Simulation summary

crystal; symmetry; system; theory; remark; surface energy per unit area [J/m²]
Ag3Sn; I4/mmm; (100) surface, 6.3 Å thick film; r2SCAN; -; 0.83
Li2ZnSi; P63/mmc; (0001) surface, 8.1 Å thick film; r2SCAN+D3(BJ); doubtful: it includes the strain energy of another functional's geometry; 0.61